Simulation summary

formula	case	functional	remark	calculated mean energy of the second-lowest Ti d level in the gap (above the valence band edge) [eV]	calculated bottom of the second-lowest Ti d level in the gap (above the valence band edge) [eV]	calculated top of the second-lowest Ti d level in the gap (above the valence band edge) [eV]	filling of the second-lowest Ti d level in the gap [%]	share on Ti of the second-lowest Ti d level in the gap [%]
4H-SiC (P63mc) with a substitutional Ti concentration of 3.0×10²¹/cm³ (6.25% of C lattice sites)	periodic array of neutral dopants, site beside 4 Si (quasi-cubic), at the undoped r2SCAN lattice, site symmetry m, no spin-orbit coupling	DFT-r2SCAN	not checked against measurements; the structure may be peculiar to so small a cell	1.96	1.56	2.54	100	51